DFT results

With PBEsol+SOC, we obtain for CuSiO3 (Pmma) (+1.5% uniaxial strain along [010]) (remark: not the ground state) a highest spin magnetic moment among all atomic sites of 0.636 μ_B and a maximum absolute site-resolved orbital moment m_orb of 0.066 μ_B.
Calculations on Ca2Co3Au (R-3m) (+1% biaxial strain in the (10-10) plane) with HISS yield a volume of 20 Å^3/atom.
With r²SCAN, we obtain for orthorhombic Sn2Ge3C (Imm2) a volume of 22 Å^3/atom.
Calculations on rhombohedral Tl2FBr (R-3m) with LDA yield an electron effective mass of 0.30 m_0.